According to r²SCAN+rVV10, SSeSn<sub>2</sub>Te<sub>2</sub> (space group No. 156) (remark: doubtful: it relaxed to a cell whose proportions differ from the given one's by over 8%) has a lowest zone-centre optic mode frequency (negative when imaginary) of 24.49 cm⁻¹.